Ba3Ga2N4 in C2/c by DFT (r2SCAN) => number of 2p electrons per nitrogen atom in filled states 4.5, VBM-referenced center of mass of the occupied N 2p partial DOS -1.56 eV